{"formula": "NaBrF2", "sg": "R-3m", "case": "at 15 GPa", "xc": "PBEsol+D3", "remark": "doubtful: the gap is so narrow that the bands may be inverted", "electron effective mass [m_e]": 0.71}
{"formula": "CuMgAlSe3", "sg": "Cm", "xc": "r2SCAN meta-GGA", "electron effective mass [m_e]": 0.18}
{"formula": "Ga2CoIr2FeMn2", "sg": "P-4m2, #115", "xc": "PBEsol+DMFT", "largest lasting moment of a d shell in the paramagnet [μB]": 3.269, "largest instantaneous moment of a d shell [μB]": 3.492}
{"formula": "Zr3S2Se2Te2", "sg": "P3m1, #156", "case": "P3m1 atomic arrangement with 18% mixed pairs", "xc": "r2SCAN+D3(BJ)", "remark": "doubtful: a label or description may not fit the structure that was computed", "energy relative to the P3m1 order with 16% unlike pairs [meV/atom]": -22.87}
{"formula": "W2SSe3", "sg": "P3m1, #156", "xc": "rev-vdW-DF2", "energy relative to the Imm2 order [meV/atom]": 3.455}
{"formula": "Hf2MoMn3", "sg": "R-3m", "xc": "r2SCAN meta-GGA", "remark": "doubtful", "transverse speed of sound in a polycrystal [km/s]": 2.719, "elastic Debye temperature [K]": 360.8}
{"formula": "UNi4Al", "sg": "F-43m", "case": "+3% biaxial strain in the (001) plane", "xc": "HSE06 hybrid DFT", "volume [Å³/atom]": 13.4}
{"formula": "GaBPAs", "sg": "Pmm2, #25", "xc": "HSE03", "calculated band gap [eV]": 0.74}
{"formula": "rhombohedral LaFeO3", "sg": "R-3c", "case": "+2% uniaxial strain along [11-20], other dimensions held", "xc": "SevenNet-0 (machine-learned potential)", "uniaxial stress, positive in tension [GPa]": 4.912}
{"formula": "Ag3Cu3Sn2", "sg": "Pmmm", "xc": "PET-OMat-S (machine-learned potential)", "lowest optical phonon at the zone centre (negative if imaginary) [cm⁻¹]": 55.33}
{"formula": "As2STe2", "sg": "R-3m, #166", "xc": "SCAN", "calculated band gap [eV]": 0.67}
{"formula": "ScY2BN4", "sg": "I-4m2, #119", "xc": "DFT (PBEsol)", "density of states within about 0.2 eV of the Fermi level [states/eV per atom]": 0.065}
{"formula": "beta-cristobalite SiO2", "sg": "I-42d", "case": "+4.5% shear strain between [100] and [001]", "xc": "revPBE0", "calculated band gap [eV]": 8.33, "observed": "unstrained SiO2 (quartz, P3121): band gap = 9.0 eV (approximate)"}
{"formula": "Zn2Mg2PbSeTe4", "sg": "Cm, #8", "xc": "DFT-LDA", "remark": "doubtful: it includes the strain energy of another functional's geometry", "formation energy [eV/atom]": -0.52}
{"formula": "ScZrTaO6", "sg": "P42nm", "case": "at 15 GPa", "xc": "r2SCAN meta-GGA", "change in volume [%]": -5.997}
{"formula": "Ti3O", "sg": "R32, #155", "case": "8 GPa", "xc": "r2SCAN meta-GGA", "change in volume [%]": -4.348}
{"formula": "ZrHfN2", "sg": "C2/m, #12", "xc": "r2SCAN meta-GGA", "formation energy [eV/atom]": -2.00}
{"formula": "Pd3TiSi5", "sg": "Imm2, #44", "xc": "MACE-MPA-0 (machine-learned potential)", "bulk modulus [GPa]": 143}
{"formula": "C6H11NSe5", "sg": "P1, #1", "xc": "rVV10", "lowest optical phonon at the zone centre (negative if imaginary) [cm⁻¹]": 30.52}
{"formula": "LaYCN2O2", "sg": "P3m1", "xc": "r2SCAN meta-GGA", "remark": "doubtful", "electron effective mass [m_e]": 0.92}
{"formula": "PbSnCdMgS4", "sg": "I-4, #82", "xc": "PET-OMat-S (machine-learned potential)", "elastic constant C11 [GPa]": 46.25, "elastic constant C12 [GPa]": 37.77, "elastic constant C13 [GPa]": 40.14, "elastic constant C33 [GPa]": 54.24, "elastic constant C44 [GPa]": -27.01}
{"formula": "21H-SiC", "sg": "P3m1", "case": "+1% biaxial strain in the (0001) plane", "xc": "Vashishta (force field)", "energy relative to the unstrained cell [meV/atom]": 2.835, "mean in-plane stress, positive in tension [GPa]": 4.320}
{"formula": "FeLa2LiO6", "sg": "R-3, #148", "case": "under uniaxial strain of -0.75% in the [0001] direction", "xc": "LDA+U", "remark": "not the ground state", "volume [Å³/atom]": 10.6}
{"formula": "C10H6Br2N4", "sg": "P-1, #2", "xc": "HSE06+D3", "calculated band gap [eV]": 2.39}